Computed values

reaction MoH2(cyclo[CCHCHCHCH])(Cp)* → MoH2(Cp)* + cyclo[CCHCHCHCH]* on Mo(321)
functional: RPBE//rev-vdW-DF2
remark: this method puts whole depositions too far uphill
reaction energy (each species adsorbed separately): -0.90 eV

Ru(0001) whose terrace holds 6.0 Cl atoms per nm², etch step *RuO + *Cl → RuOCl(g) (the Ru is an adatom, and takes Cl from the terrace), cell area 1.01 nm²
functional: rev-vdW-DF2//r2SCAN+rVV10
remark: not checked against measurements; a structure isn't fully relaxed
reaction energy (to the adsorbed product in its lowest form found): -0.79 eV

SiHI* ⟶ SiH* + I* at the Si-terminated (011) facet of IrSi (lattice constants b < a < c)
functional: optB88-vdW//rev-vdW-DF2
remark: not checked against measurements
reaction energy (each species adsorbed separately): 0.09 eV

the reaction CHOH* → COH* + H* on Si-terminated hexagonal MoSi2(10-11)
functional: rev-vdW-DF2
remark: not checked against measurements
reaction energy (each species adsorbed separately): 0.12 eV

elementary step Al(CH2CHCH2)(C2H5)* → Al(C2H5)* + CH2CHCH2* on CoAl(110) with mixed Al/Co termination
functional: rev-vdW-DF2
remark: this method puts whole depositions too far uphill
reaction energy (each species adsorbed separately): -0.24 eV

c-[CCH(O)CH2CH2CCHCH2CH2]* + O* → c-[CCH(O)CH2CH2CCHCH2CH]* + OH* on Ir(111)
functional: optB88-vdW//rev-vdW-DF2
remark: not checked against measurements
reaction energy (each species adsorbed separately): -0.33 eV

the reaction SiCl2N(CH3)2* → N(CH3)2* + SiCl2* on Ni-terminated δ-Ni2Si(100) (axes b < a < c)
functional: rev-vdW-DF2
remark: not checked against measurements
reaction energy (each species adsorbed separately): 0.31 eV

fluorine transfer from adsorbed Ta(NH3)F to the N-terminated ε-TaN(10-11) surface to form adsorbed Ta(NH3)
functional: optB88-vdW//rev-vdW-DF2
remark: this method puts whole depositions too far uphill
reaction energy (each species adsorbed separately): 0.27 eV

Si(100)-2×1 with the dangling bond of every dimer atom saturated by one H, etch step (*Si)2(*SiH)SiH + H(g) → (*Si)2SiH2 + *SiH• (H• breaking the Si-Si dimer bond; biaxially strained by -2%), in-plane cell area of 1.14 nm²
functional: HSE06-D3(BJ)//r2SCAN+rVV10 with a ωB97M-V cluster correction
remark: not checked against measurements
reaction energy (from the separated reactants to the product): -1.26 eV

amorphous SiO2 with 4.1 OH/nm², reaction O-H* + Ru(cymene)(chd) → O-Ru(cymene)(chd·H)* (Ru(cymene)(chd) = (1,3-cyclohexadiene)(p-cymene)ruthenium) at a full inhibitor layer of acetic acid (bound by AcOH + OH* → C2H3O2* + H2O; 3.4 per nm²), less one molecule per cell,, supercell area of 1.45 nm²
functional: rev-vdW-DF2//r2SCAN+rVV10
remark: not checked against measurements; one patch of a glass that a learned potential made; the slab has a lower form
reaction energy (from the separated reactants to the adsorbed products): -0.13 eV

reaction Rh(cod)(Cp)* → Rh(cod)* + (Cp)* on Rh(211), cod: 1,5-cyclooctadiene
functional: r2SCAN+rVV10//rev-vdW-DF2
remark: this method puts whole depositions too far uphill; the slab's lower magnetic state isn't used
reaction energy (each species adsorbed separately): -1.64 eV

amorphous Si3N4 with 4.3 NH2 and 4.3 NH per nm², reaction [C2H3O2]* + Ru(chd)(CO)3 → [C2H3O2]Ru(chd)(CO)2* + CO (Ru(chd)(CO)3 = tricarbonyl(1,3-cyclohexadiene)ruthenium) at a full inhibitor layer of acetic acid (bound by AcOH + NH2* → C2H3O2* + NH3; 4.3 per nm²), less one molecule per cell,, 1.16 nm² cell
functional: rev-vdW-DF2//r2SCAN+rVV10
remark: not checked against measurements; its edge-sharing tetrahedra may be unusually reactive; one patch of a glass that a learned potential made; the separated products may be too high; the slab has a lower form
reaction energy (from the separated reactants to the separated products): 0.98 eV

SiOCN (amorphous, 11 at% H, model formula Si40O40N18C10H14), reaction Si-O + H2 → Si-H + H-O of one molecule with one Si-O bond, 3 typical bonds, averaged
functional: r2SCAN on r2SCAN+rVV10 geometries
remark: the same calculation in r2SCAN+rVV10 missed its lab check on reaction energies; the glass is a bond-switching model; at some sites the attacked bond doesn't fully break
reaction energy (from the free gas and the empty glass, negative if favourable): 2.09 eV

dissociation of adsorbed SiHCl2 into adsorbed SiHCl and Cl on the Ni/Si-terminated NiSi(111) surface
functional: r2SCAN+rVV10//rev-vdW-DF2
remark: not checked against measurements
reaction energy (each species adsorbed separately): -0.65 eV

hydrogen-passivated (2×1) reconstruction of the silicon (001) surface, outside the reaction site, reaction H* + Cl* → HCl(g) (recombinative desorption) at neighbouring atoms of two dimers in one row (Si-H and Ge-Cl), surface supercell of 2.36 nm²
functional: rev-vdW-DF2//r2SCAN+rVV10
remark: not checked against measurements
reaction energy (to the separated products): 2.59 eV
reaction energy (to the adsorbed products, before desorption): 2.38 eV
desorption energy of the gaseous product: 0.21 eV

SiH3SiH2(a) → SiH3(a) + SiH2(a) at the Si-terminated TaSi2(10-12) surface
functional: optB88-vdW//rev-vdW-DF2
remark: not checked against measurements
reaction energy (each species adsorbed separately): -0.48 eV

bond scission in adsorbed C2H2 to give 2 CH* on the Al/Sc-terminated surface of Al3Sc(111)
functional: r2SCAN+rVV10//rev-vdW-DF2
remark: not checked against measurements
reaction energy (each species adsorbed separately): 0.24 eV

amorphous Si:H at 10 at.% H concentration (cell composition H12Si108), reaction Si-H + H2O → Si-OH + H2 of one molecule with one Si-H bond, at one 1.49 Å bond picked as typical, with the attacked Si bonded to H at 1.49, H at 1.49, Si at 2.34 and Si at 2.36 Å, and the leaving H to 1 Si
functional: PBE0-D3(BJ) on r2SCAN+rVV10 geometries
remark: the same calculation in r2SCAN+rVV10 missed its lab check on reaction energies; a learned potential made the glass; some cells of the glass have a lower form
reaction energy (from the free gas and the empty glass, with the by-product removed to the gas, negative if favourable): -0.46 eV

the reaction CNH2* → NH2* + C* on Al-terminated Al3Ti(110)
functional: optB88-vdW//rev-vdW-DF2
remark: not checked against measurements
reaction energy (each species adsorbed separately): -0.68 eV

hydroxylated m-ZrO2(-111), bridging OH coverage 4.5 nm⁻², reaction O-H* + MoO2Cl2 → O-MoO2Cl* + HCl at a full inhibitor layer of butanal (bound by butanal + H* → C4H9O*; 3.0 per nm²), supercell area of 1.33 nm²
functional: optB88-vdW//r2SCAN+rVV10
remark: not checked against measurements; other bonds change too
reaction energy (from the separated reactants to the separated products): -0.80 eV

the reaction Ti(CH3NCH2)(N(CH3)2)2(Cp)* → Ti(N(CH3)2)2(Cp)* + CH3NCH2* on N/Ti-terminated TiN(100)
functional: optB88-vdW//rev-vdW-DF2
remark: this method puts whole depositions too far uphill
reaction energy (each species adsorbed separately): -0.22 eV

amorphous Hf2Si2O5N2, reaction Hf-O + H2O → Hf-OH + H-O of one molecule with one Hf-O bond, at one 2.21 Å bond picked for a low transition state, with the attacked Hf bonded to 6 O, and the leaving O to 3 Hf at angles of 99° and 137° to the bond
functional: rev-vdW-DF2 on r2SCAN+rVV10 geometries
remark: the same calculation in r2SCAN+rVV10 missed its lab check on reaction energies; a learned potential made the glass; other bonds change too; the search is unsure in glasses with a metal; the attacked bond doesn't fully break
reaction energy (from the free gas and the empty glass, negative if favourable): -1.61 eV